## monoclinic ZrO2 in P21/c, F on O's site next to Nb on Zr's site, charge +1, spin 1/2, on the O site with 3 Zr at a mean 2.09 Å, about C1 symmetry, nucleus: Zr with 7 O at 2.05 to 2.29 Å, 3.37 Å from the atom with the most spin
DD-PBE0 on HSE06 geometries results
remark: hardly checked against measurements for such a metal; the isotropic part is numerically unsure by about 3 MHz; the isotropic part lacks core polarization
isotropic component of the ⁹¹Zr hyperfine tensor: -7.31 MHz